DFT results

formula  symmetry  theory  result
CaMn2P2  P-3m1  r2SCAN  u_rms,∥c(Ca, 298 K) 0.086 Å; square root of the mean-square displacement (MSD) of Ca along an axis normal to c at 298 K 0.090 Å; u_rms,∥c(Mn, 298 K) 0.082 Å; square root of the mean-square displacement (MSD) of Mn along an axis normal to c at 298 K 0.088 Å; u_rms,∥c(P, 298 K) 0.081 Å; square root of the mean-square displacement (MSD) of P along an axis normal to c at 298 K 0.083 Å
CsRb2PdF5  P4/mbm, #127  r2SCAN  u_rms,∥c(F, 298 K) 0.170 Å; square root of the mean-square displacement (MSD) of F along an axis normal to c at 298 K 0.165 Å
BaSr2Si3O9  P-1, #2  r2SCAN  √⟨u_a²⟩ of Ba at 298 K 0.113 Å; b-axis RMS displacement of Ba at 298 K 0.129 Å; u_rms,∥c(Ba, 298 K) 0.083 Å; √⟨u_a²⟩ of Sr at 298 K 0.090 Å; b-axis RMS displacement of Sr at 298 K 0.091 Å; u_rms,∥c(Sr, 298 K) 0.087 Å
Sb4Se3S3  P21/m  r²SCAN+rVV10  √⟨u_a²⟩ of Sb at 298 K 0.143 Å; b-axis RMS displacement of Sb at 298 K 0.119 Å; u_rms,∥c(Sb, 298 K) 0.128 Å; √⟨u_a²⟩ of Se at 298 K 0.117 Å; b-axis RMS displacement of Se at 298 K 0.113 Å; u_rms,∥c(Se, 298 K) 0.123 Å